First-principles data

Calculations on oxygen-site fluorine adjacent to an interstitial hydrogen atom (F$_{O}$–H$_{i}$) in α-quartz silicon dioxide (total spin moment of 1 μB in the +1 charge state and 0 μB in the 0 charge state) with HISS + one-dimensional multiphonon theory with HSE06 coupling (remark: one charge is never the lowest (negative U); one vibration describes it poorly; from an extrapolated curve; other routes probably dominate; such values missed their lab check badly, and real capture can be far faster) yield a direct non-radiative multiphonon capture cross-section for holes at room temperature, defect initially in charge state 0 of 2e-16 cm².

With HSE06 on r²SCAN+rVV10 geometries, we obtain for polar Pca2₁ Hf$_{0.5}$Zr$_{0.5}$O$_{2}$ with cation-site fractions of 12.5% Al and 6.25% W (all stresses relaxed to zero, one SQS model Hf$_{13}$Zr$_{13}$Al$_{4}$W$_{2}$O$_{64}$, homogeneous (not domain-wall) switching with polar and spacer layers swapped) (remark: another path to the same state is lower) a computed band-gap energy (at the transition state) of 4.07 eV.

Calculations on CH$_{3}$CO_ads → CH$_{3}$C_ads + O_ads on aluminum-terminated NiAl(100) with RPBE//rev-vdW-DF2 (remark: not checked against measurements) yield a reaction energy relative to isolated adsorbed species, without coadsorbate interactions of -0.86 eV.

Calculations on As on N's site next to As on N's site in wurtzite GaN (space group P63mc) (net spin 0 μB at charge +2 and 1 μB at charge +1) with r2SCAN (remark: such values missed their lab check) yield an energy released on relaxing charge state +2 from the equilibrium geometry of charge state +1 to its own of 0.65 eV, a mean number of phonons emitted (Huang–Rhys factor) on relaxing in charge state +2 from the charge +1 geometry of 25, an effective phonon frequency ħΩ for charge state +2 in the +2/+1 configuration coordinate diagram of 21 meV, an energy released on relaxing charge state +1 from the equilibrium geometry of charge state +2 to its own of 0.89 eV, a mean number of phonons emitted (Huang–Rhys factor) on relaxing in charge state +1 from the charge +2 geometry of 40 and an effective phonon frequency ħΩ for charge state +1 in the +2/+1 configuration coordinate diagram of 20 meV.

Calculations on polar Pca2₁ HfO$_{2}$ with cation-site fractions of 3.12% Ca and 3.12% W (zero stress, one Hf$_{30}$CaWO$_{64}$ special quasirandom structure (SQS)) with r2SCAN (remark: not checked against measurements) yield an a-axis lattice constant of 5.254 Å, a cell length b of 5.035 Å and a lattice constant c of 5.067 Å.

Calculations on oxygen-site nitrogen adjacent to an interstitial hydrogen atom (N$_{O}$–H$_{i}$) in A-lanthana (charge -1, spin 1/2, on the O site with 6 La at a mean 2.73 Å, about C3v symmetry, nucleus: N with 1 H at 1.05 Å and 6 La at 2.67 to 2.83 Å, part of the defect, 1.05 Å from the atom with the most spin) with r²SCAN on HSE06 geometries (remark: this charge is never the stable one) yield an e²Qq/h (¹⁴N) of 3.01 MHz and a Voronoi spin population of the atom of 0.052 electrons.

Calculations on the elementary step NH$_{3}$* → NH$_{2}$* + H* on the Ru(10$\bar{1}$5) surface precovered by 1.2 chd nm⁻² (1.69 nm² cell, chd: 1,3-cyclohexadiene) with RPBE//rev-vdW-DF2 (remark: any barrier to entering the layer is left out) yield an apparent activation energy relative to the gas-phase reactant of 0.59 eV.

With r2SCAN, we obtain for an O atom (bonded to 1 Ga and 3 Zn; 3.11 Å from the defect) at interstitial H (charge -1; as a hydroxyl; nearest metals Ga at 2.3 Å, Zn at 2.4 Å, Ga at 2.6 Å, Ga at 2.7 Å and Zn at 2.8 Å) in amorphous Ga-Zn oxide (Ga:Zn = 1:2) (remark: such values missed their lab check; a learned potential made the glass; it may ionize in a larger cell; metals trap two of the electrons, and in HSE06 such forms are almost never as stable as charge +1; the sign means little, as η is near 1) a ¹⁷O NMR quadrupolar coupling parameter C_Q of 1.02 MHz and an EFG asymmetry parameter η of 0.96.